Q: What does vdW-DF2 give for In_Tl in thallium monotelluride (C2/c) (sublattice concentration 1/16) (remark: doubtful: it includes the strain energy of another functional's geometry)?
A: The energy of substitution is 0.21 eV.

Task: estimate the r2SCAN+SOC result for Ru_V in CoV3 (Pm-3n) (sublattice concentration 1/24).
Answer: energy of substitution -0.07 eV

Q: What does DFT (r2SCAN) give for Ta_V in Au3V (Pmmn) (sublattice concentration 1/8) (remark: doubtful: it includes the strain energy of another functional's geometry)?
A: The energy of substitution is 0.19 eV.

Q: What does vdW-DF-C09 give for In_Sn (next to 3 S and 3 Te) in Sn2Pb3S2Te3 (Cm) (sublattice concentration 1/6) (remark: doubtful: it includes the strain energy of another functional's geometry)?
A: The energy of substitution is 0.40 eV.

Task: estimate the r2SCAN+SOC result for Ge_Sb (site 1 of 2) in In2AsSb (P1) (sublattice concentration 1/8) (remark: doubtful: it includes the strain energy of another functional's geometry).
Answer: energy of substitution 0.97 eV

Task: estimate the DFT (r2SCAN) result for P_C in ytterbium nickel borocarbide (I4/mmm) (sublattice concentration 1/5).
Answer: energy of substitution 1.19 eV

Q: What does hybrid DFT (HSE06) give for As_Si in dimagnesium silicate (P-3m1) (sublattice concentration 1/6)?
A: The energy of substitution is 6.80 eV.

Task: estimate the DFT (r2SCAN) result for Cl_S (site 1 of 3) in a sheet of Zr2S3Se (sublattice concentration 1/18) (remark: doubtful).
Answer: energy of substitution -0.30 eV

Q: What does DFT (PBEsol) give for K_Ba in Zn4Mg4Ba3 (I-42m) (sublattice concentration 1/9)?
A: The energy of substitution is 0.94 eV.

Task: estimate the DFT (r2SCAN) result for W substituting for Si in Hf5Si3 (P63/mcm) (1 in 12).
Answer: energy of substitution 3.27 eV

Q: What does hybrid DFT (HSE06) give for Sn_Ge in Cu7Ge (Fm-3m) (sublattice concentration 1/4) (remark: doubtful: it includes the strain energy of another functional's geometry)?
A: The energy of substitution is 0.08 eV.

Q: What does DFT (PBEsol) give for In substituting for Mg in MgHgO2 (R-3m) (1 in 13) (remark: doubtful)?
A: The energy of substitution is 2.59 eV.

Task: estimate the rev-vdW-DF2 result for In substituting for Sn (site 1 of 3) in Ir5Sn7 (I4mm) (1 in 21) (remark: doubtful: it includes the strain energy of another functional's geometry).
Answer: energy of substitution 0.18 eV

Q: What does SG4 give for Br_Te (site 1 of 2) in Cu2YLaO2Te2 (P4mm) (sublattice concentration 1/8)?
A: The energy of substitution is 0.45 eV.

Task: estimate the SevenNet-l3i5 (machine-learned potential) result for Nb_Hf in 1T-hafnium(IV) telluride (sublattice concentration 1/9) (remark: doubtful: it includes the strain energy of another functional's geometry).
Answer: energy of substitution 1.44 eV

Q: What does hybrid DFT (HSE06) give for Pb_Ag in AgKSe (P4/nmm) (sublattice concentration 1/8) (remark: doubtful: it includes the strain energy of another functional's geometry)?
A: The energy of substitution is 1.67 eV.

Task: estimate the DFT (PBEsol) result for Sb_Al (site 2 of 2) in strontium dialuminate (C2/c) (sublattice concentration 1/16).
Answer: energy of substitution 5.28 eV

Task: estimate the r2SCAN+rVV10 result for Ge substituting for N (4-fold site) in N2H3I3 (P21/m) (1 in 8) (remark: doubtful: it includes the strain energy of another functional's geometry).
Answer: energy of substitution -2.22 eV

Q: What does DFT (PBEsol) give for Li_Zn (site 2 of 3) in Al3InZn4Sr2 (C222) (sublattice concentration 1/12) (remark: doubtful)?
A: The energy of substitution is 0.41 eV.

Task: estimate the hybrid DFT (HSE06) result for P_Se in Sc5Se4 (I4/m) (sublattice concentration 1/12).
Answer: energy of substitution 0.08 eV

Q: What does hybrid DFT (HSE06) give for H_O (site 1 of 4) in ScLa3O6 (Cmc2_1) (sublattice concentration 1/24) (remark: doubtful: the cells may differ in a second way, such as a distortion that only some of them made, so their differences needn't come from the stated change)?
A: The energy of substitution is 6.22 eV.

Q: What does DFT (PBEsol) give for In_Tl (next to 3 F and 3 O) in Tl3TeO3F3 (R3) (sublattice concentration 1/9)?
A: The energy of substitution is -0.28 eV.

Task: estimate the SevenNet-0 (machine-learned potential) result for As substituting for Si (6-fold site) in Zr2Ni12Si7 (P-3) (1 in 14).
Answer: energy of substitution 0.57 eV

Task: estimate the hybrid DFT (HSE06) result for As_Sb in PtSbSe (P3m1) (sublattice concentration 1/9).
Answer: energy of substitution 0.23 eV